Computed values

formula  space group  case  functional  result
zirconium iridium arsenide ZrIrAs  P-6m2, hexagonal  -  PET-MAD-S 1.6 (machine-learned potential)  shear modulus (Hill average) 64.67 GPa; Young's modulus (Hill average) 173.8 GPa; elastic constant C11 305.1 GPa; elastic constant C12 222.4 GPa; elastic constant C13 101.1 GPa; elastic constant C33 256.8 GPa
magnesium tin zinc oxide MgSnZn2O4  Cm, monoclinic  neutral Zn-on-Sn antisite defect, cell size N_atoms = 32  LDA  theoretical widest gap near the Fermi level 1.348 eV; theoretical gap between filled and empty levels 1.348 eV